Ni4GeSi3 in Pm by r2SCAN (remark: metallic, and in good metals electrons carry most of the heat) -> electronic thermal conductivity at 300 K from the Wiedemann–Franz law (PBEsol) 78 W/(m·K), ratio of bulk to shear moduli (K/G) 2.02, longitudinal sound velocity 6.56 km s⁻¹, shear-wave speed cs 3.58 km s⁻¹, Debye velocity 3.99 km s⁻¹, θD 516 K, theoretical minimum κL 1.4 W/(m·K)